Task: estimate the HSE06 result for Mn on Mg's site in MgO (space group Fm-3m) (charge +1, spin 2, about D4h symmetry).
Answer: total magnesium spin population 0.01 electrons, total manganese spin population 3.77 electrons and total oxygen spin population 0.22 electrons